{"compound": "Pd3NaSi2", "space_group": "Imm2", "system": "neutral vacant silicon site (site 1 of 2), 36 atoms/cell", "method": "r2SCAN", "DOS near EF (about ±0.4 eV) [states/eV per atom]": 0.266}
{"compound": "A15 Mo3Ge", "system": "niobium substituting for germanium, 1 of 8 replaced", "method": "PBEsol", "DOS near EF (about ±0.4 eV) [states/eV per atom]": 0.564}